| Formula | Symmetry | System | Method | Ground-state q_Bader(O) [e] | Change in O Bader charge relative to the perfect crystal [e] |
|---|---|---|---|---|---|
| quartz (SiO2) | P3_221, #154 | Mg_Si–C_Si complex, charge -2, atom: O with 1 C at 1.28 Å and 1 Mg at 1.93 Å, 1.3 Å from the defect | r2SCAN | -1.36 | 0.26 |